{"formula": "ruthenium aluminide", "sg": "P4/mmm", "case": "neutral Ru vacancy defect, (001) biaxial strain ε = -2.4%, 32-atom cell, Al-rich limit", "xc": "PET-OMAD-S (machine-learned potential)", "defect formation energy [eV]": 0.05}
{"formula": "aluminum nitride", "sg": "F-43m", "case": "neutral N vacancy defect, 32-site supercell, μ_Al at the Al-rich limit", "xc": "r²SCAN", "defect formation energy [eV]": 3.41}
{"formula": "CGeSi4", "sg": "P3m1", "case": "neutral Si vacancy defect (site 3 of 4), 24-atom supercell, referenced to the pure elements", "xc": "GGA-PBE", "remark": "doubtful: it includes the strain energy of another functional's geometry", "defect formation energy [eV]": 2.23}
{"formula": "GeSe2Sn", "sg": "Pmc21", "case": "neutral native Ge interstitial, 32-atom supercell, referenced to the pure elements", "xc": "PET-OMAD-S (machine-learned potential)", "remark": "doubtful: it includes the strain energy of another functional's geometry", "defect formation energy [eV]": 1.50}
{"formula": "Be5O4S", "sg": "R3m", "case": "neutral Be vacancy defect (site 4 of 5), 40-atom supercell, referenced to the pure elements", "xc": "GGA-PBEsol", "defect formation energy [eV]": 3.02}
{"formula": "B1 aluminum arsenide", "case": "neutral As-on-Al antisite, 54-site supercell, μ_Al at the Al-rich limit", "xc": "PET-MAD-S 1.6 (machine-learned potential)", "defect formation energy [eV]": 1.59}
{"formula": "Hf2SSe2Te", "sg": "P3m1", "case": "neutral native Hf interstitial, 24-atom supercell, referenced to the pure elements", "xc": "DFT-LDA", "remark": "doubtful: it includes the strain energy of another functional's geometry", "defect formation energy [eV]": -1.49}
{"formula": "antiperovskite CInY3", "case": "neutral Y-on-In antisite, 35-atom supercell, referenced to the pure elements", "xc": "r²SCAN", "defect formation energy [eV]": 3.98}
{"formula": "NiPdSi4", "sg": "R-3m", "case": "neutral Ni-on-Si antisite (10-fold site), 24-atom supercell, referenced to the pure elements", "xc": "PET-OMat-S (machine-learned potential)", "remark": "doubtful: it relaxed to a cell whose proportions differ from the given one's by over 8%", "defect formation energy [eV]": -0.65}
{"formula": "Mg3MnTe4", "sg": "P-4m2", "case": "neutral Mn interstitial, 32-atom cell, from the pure elements", "xc": "DFT-LDA", "defect formation energy [eV]": 2.48}
{"formula": "Ge3SiO8", "sg": "C2", "case": "neutral Ge vacancy (site 2 of 2), 24-atom cell, from the pure elements", "xc": "r²SCAN", "defect formation energy [eV]": 9.22}
{"formula": "AlAs2In5P4", "sg": "P3m1", "case": "neutral P-on-As antisite (next to 4 In), 36-atom supercell, referenced to the pure elements", "xc": "GGA-PBEsol", "remark": "doubtful", "defect formation energy [eV]": -0.10}
{"formula": "Ga2In2SSe3", "sg": "P3m1", "case": "neutral S-on-Se antisite (site 1 of 3), 32-atom supercell at -0.5% equibiaxial strain parallel to (0001), pure elements as reservoirs", "xc": "PBE+D3", "remark": "doubtful: it includes the strain energy of another functional's geometry", "defect formation energy [eV]": -0.27}
{"formula": "Cl5KSn2", "sg": "Fmmm", "case": "neutral Cl vacancy defect (1-fold site), 32-atom supercell, referenced to the pure elements", "xc": "PET-OMat-S (machine-learned potential)", "defect formation energy [eV]": 2.85}
{"formula": "I2O6Zn", "sg": "P3", "case": "neutral Li in an interstitial position, 27-atom supercell, referenced to the pure elements", "xc": "MACE-MPA-0+D3(BJ) (machine-learned potential)", "defect formation energy [eV]": -3.36}
{"formula": "Ta4CN", "sg": "P-3m1", "case": "neutral N vacancy, 24-atom cell, from the pure elements", "xc": "SCAN", "remark": "doubtful: it includes the strain energy of another functional's geometry", "defect formation energy [eV]": 3.20}